When TaTiMo2 (Cmmm) (on the lattice of TaWMo2) is calculated with DFT-r2SCAN, the mean distance to the nearest neighbour is 2.734 Å and the mean distance from the Ti site to its 8 nearest neighbours is 2.747 Å.
We ran PET-OMAD-S (machine-learned potential) on K2LiScI2Br4 (I4/m) (+1.5% biaxial strain parallel to (110), zero out-of-plane strain) and found that its energy relative to the unstrained cell is 1.845 meV/atom and its mean in-plane stress, positive in tension is 0.609 GPa.
We ran SCAN on 1T-VSe2 (biaxial ε_∥ = +1.6%, (0001) plane) and found that its density of states within about 0.2 eV of the Fermi level is 0.542 states/eV per atom, its mean Fermi velocity is 1.891 10⁵ m/s, its spin polarisation near the Fermi level is 83.74 % and its largest spin moment on one atom is 1.381 μB.
We ran HSE06+D3(BJ) on InAlGa2TeSe3 (Cm) (+0.8% biaxial strain in the (100) plane) and found that its calculated smallest direct gap is 1.281 eV, its energy relative to the unstrained cell is 1.067 meV/atom and its mean in-plane stress, positive in tension is 0.808 GPa.
When InAl4P4Sb (R3m) (uniaxial strain ε = -1.5% along [11-20]) is calculated with r²SCAN+D3(BJ)-ATM+SOC, the calculated smallest direct gap is 0.938 eV.
When the Mg-V-Rh compound MgVRh2 (P4/mmm) is calculated with DFT-HSE06 (remark: doubtful: it includes the strain energy of another functional's geometry), the formation energy is -0.59 eV/atom.
We ran DFT-HSE06 on magnesium ruthenium hydride (Mg2RuH6) (Fm-3m) and found that its calculated smallest direct gap is 4.419 eV.
We ran DFT-PBEsol on zinc indium gallium oxide (Zn4InGaO7) (P63/mmc) (+2.4% biaxial strain parallel to (0001), zero out-of-plane strain) and found that its calculated smallest direct gap is 0.894 eV.
We ran rVV10 on barium calcium iodide (BaCa2I6) (R-3m) (keeping the BaPb2I6 lattice) and found that its calculated band gap is 2.92 eV.
We ran r²SCAN+rVV10 on SiSH2 (Cm) (remark: without LO-TO splitting) and found that its highest zone-center phonon frequency is 4377 cm-1.
We ran DFT-r2SCAN on the Nb-Mn-Pd compound Nb3Mn2Pd (P4/mmm) (remark: doubtful; without LO-TO splitting) and found that its highest zone-center phonon frequency is 287 cm-1.
When the Mo-Pt compound MoPt4 (I4/m) is calculated with MACE-MPA-0 (machine-learned potential), the highest zone-centre vibration of the computed cell is 179.9 cm⁻¹.